First-principles data

- monoclinic CaAg₃In₂ in No. 12: r²SCAN formation energy per atom -0.26 eV per atom